Q: What does DFT (r2SCAN) give for trigonal Ba<sub>3</sub>Cu<sub>4</sub>P<sub>4</sub> (barium copper phosphide) (P-3m1)?
A: The L* is 62, the CIELAB a* is 6, the color parameter b* is -2 and the C* value in CIELAB color space is 7.

Q: What does DFT (r2SCAN) give for orthorhombic CaCo<sub>2</sub>B<sub>2</sub> (calcium cobalt boride) (Fddd)?
A: The L* is 77, the CIELAB a* is -1, the color parameter b* is 10 and the C* value in CIELAB color space is 10.

Task: estimate the DFT (r2SCAN) result for orthorhombic Ag<sub>5</sub>Sn<sub>3</sub> intermetallic (Cmcm).
Answer: L* 89, CIELAB a* -1, color parameter b* 1 and C* value in CIELAB color space 2

Q: What does DFT (r2SCAN) give for tetragonal Nb<sub>2</sub>Rh<sub>9</sub>Cu intermetallic (P4/mmm)?
A: The L* is 85, the CIELAB a* is 0.00, the color parameter b* is 0.00 and the C* value in CIELAB color space is 0.00.

Task: estimate the DFT (r2SCAN) result for BaLaAu2 (P21/m).
Answer: L* 77, CIELAB a* -2, color parameter b* 21 and C* value in CIELAB color space 21

Task: estimate the DFT (r2SCAN) result for tetragonal Sc<sub>5</sub>PtAl<sub>4</sub> intermetallic (P4/mmm).
Answer: L* 81, CIELAB a* -1, color parameter b* 5 and C* value in CIELAB color space 5

Task: estimate the DFT (r2SCAN) result for monoclinic HfNbBi intermetallic (C2/m).
Answer: L* 77, CIELAB a* 0.00, color parameter b* 2 and C* value in CIELAB color space 2

Q: What does r2SCAN+rVV10 give for hexagonal Gd<sub>6</sub>FeBi<sub>2</sub> intermetallic (P-62m)?
A: The L* is 70, the CIELAB a* is 3, the color parameter b* is -1 and the C* value in CIELAB color space is 3.

Q: What does DFT (r2SCAN) give for monoclinic TiPt<sub>2</sub>Cu<sub>2</sub> intermetallic (C2/m)?
A: The L* is 80, the CIELAB a* is -2, the color parameter b* is 2 and the C* value in CIELAB color space is 2.

Q: What does r2SCAN+rVV10 give for hexagonal Eu<sub>5</sub>Bi<sub>3</sub> intermetallic (P6<sub>3</sub>/mcm)?
A: The L* is 69, the CIELAB a* is -4, the color parameter b* is -1 and the C* value in CIELAB color space is 5.

Q: What does DFT (r2SCAN) give for hexagonal Mg<sub>3</sub>NiPt<sub>2</sub>In<sub>3</sub> intermetallic (P-62m)?
A: The L* is 85, the CIELAB a* is 0.00, the color parameter b* is 9 and the C* value in CIELAB color space is 9.

Task: estimate the DFT (r2SCAN) result for Cu7Ga (Fm-3m).
Answer: L* 85, CIELAB a* 2, color parameter b* 13 and C* value in CIELAB color space 14

Q: What does DFT (r2SCAN) give for monoclinic Rh<sub>3</sub>Zn<sub>8</sub> intermetallic (C2/m)?
A: The L* is 76, the CIELAB a* is 2, the color parameter b* is 7 and the C* value in CIELAB color space is 7.

Q: What does r2SCAN+rVV10 give for monoclinic MgSn<sub>2</sub>Bi intermetallic (P2<sub>1</sub>/m)?
A: The L* is 89, the CIELAB a* is -1, the color parameter b* is 3 and the C* value in CIELAB color space is 3.

Q: What does DFT (r2SCAN) give for monoclinic TcAl<sub>4</sub> intermetallic (Cm)?
A: The L* is 76, the CIELAB a* is 0.00, the color parameter b* is -2 and the C* value in CIELAB color space is 2.

Q: What does DFT (r2SCAN) give for tetragonal FeCu<sub>5</sub>Al<sub>2</sub> intermetallic (P4/mmm)?
A: The L* is 83, the CIELAB a* is 0.00, the color parameter b* is 10 and the C* value in CIELAB color space is 10.